DFT results

A surface Hf atom (bonded to 6 O, and to N of the adsorbate; 3.2 Å below the adsorbate-free surface's top heavy atom) beside intact adsorbed NMe3 on amorphous HfO2 with 6.7 OH groups/nm² (coverage = 0.84/nm2) was studied in r²SCAN on r²SCAN+rVV10 geometries (remark: one small patch, and a learned potential made the glass), where its Hf Bader charge (ground state) equals 2.62 e and its Bader atomic charge q(Hf) in the core-hole final state, hole charge counted equals 2.75 e.